Computed values

We ran r2SCAN on Zr3ScCo8Al4 (Pm-3m) and found that its magnetic moment is 0.28 μB/atom.

We ran HSE06+D3(BJ) on a sheet of NiI3 (R-3) (2 layers) and found that its magnetic moment is 0.25 μB/atom.

When LuY2Fe9 (R-3m) is calculated with r2SCAN, the magnetic moment is 1.63 μB/atom.

When the (11-20) facet of RbCrSe2 (P-3m1) (slab thickness = 3.8 Å) is calculated with mBEEF, the magnetic moment is 0.75 μB/atom.

When the (100) facet of Ba3IrO7 (P4/mbm) (slab thickness = 11.6 Å) is calculated with r2SCAN, the magnetic moment is 0.09 μB/atom.

When the (100) surface of NdNi2Ge2 (I4/mmm) (4.1 Å film) is calculated with PBEsol, the magnetic moment is 0.69 μB/atom.

We ran HSE06 on the (110) facet of Fe5Pt2Pd2Ni (P4mm) (slab thickness = 3.7 Å) and found that its magnetic moment is 1.90 μB/atom.

We ran r2SCAN on the (100) facet of LaFeSn3 (I4mm) (slab thickness = 4.7 Å) and found that its magnetic moment is 0.58 μB/atom.

We ran HSE06 on PtNi3 (C2/m) and found that its magnetic moment is 0.77 μB/atom. Experiment gives Ni0.75Pt0.25 (alloy) a saturation moment per atom of 0.44 μB.

We ran PBEsol on V2MnSn2Si4 (C2) and found that its magnetic moment is 0.11 μB/atom.

When the (11-20) surface of MnPbTeO6 (P312) (7.7 Å film) is calculated with HISS (remark: not the ground state), the magnetic moment is 0.33 μB/atom.

When the (110) facet of neptunium monotelluride (Fm-3m) (slab thickness = 6.5 Å) is calculated with r2SCAN (remark: doubtful), the magnetic moment is 2.35 μB/atom.